HfH(NH)F* → HfHF* + NH* on Hf/N-terminated HfN(100) | rev-vdW-DF2 | hafnium-nitrogen distance in the activated complex (bond being broken): 3.47 Å | ν‡ (magnitude of the imaginary frequency, fixed slab): 152 cm⁻¹ | net adsorbate charge at the transition state from Bader analysis: -1.29 e | zero-point energy correction to the forward activation energy: -0.05 eV